Calculated properties

[vdW-DF3-opt1] VW2Si6 (I4/mmm, no. 139), (110) surface plane, 9.0 Å film: work function = 4.49 eV
[DFT (r2SCAN)] Zr2Ta2Rh (I4/mmm, no. 139), (101) surface plane, 9.7 Å film: work function = 3.10 eV